DFT results

We ran r2SCAN+rVV10 with HSE06 band edges on the zinc cyanamide (110)/germanium(110) heterojunction and found that its ΔE_v (ZnCN2 relative to Ge) is -2.30 eV and its ΔE_c (ZnCN2 relative to Ge) is 1.94 eV.
We ran r2SCAN+rVV10 with HSE06 band edges on the titanium dioxide (100) (P4_2/mnm)/thallium(III) fluoride (010) heterojunction and found that its ΔE_v (TiO2 relative to TlF3) is 2.42 eV and its ΔE_c (TiO2 relative to TlF3) is 2.56 eV.
When Pm-3m CsPbBr3(110) on Pm-3m BaZrO3(110), fit 2 is calculated with r2SCAN+rVV10 with HSE06 band edges, the ΔE_v (CsPbBr3 relative to BaZrO3) is 3.40 eV and the ΔE_c (CsPbBr3 relative to BaZrO3) is -0.255 eV.
We ran r2SCAN+rVV10 with HSE06 band edges on the magnesium germanium phosphide (110)/aluminum phosphide (110) heterojunction and found that its ΔE_v (MgGeP2 relative to AlP) is 0.258 eV and its ΔE_c (MgGeP2 relative to AlP) is 0.0784 eV.